Computed values

We ran PBEsol on SrCa2Cd3Se6 [#5] (remark: doubtful: the cell and its end members may not have kept one structure) and found that its formation energy referenced to the C2/m phases of SrCa5Se6 and SrCd5Se6 is 24.36 meV/atom.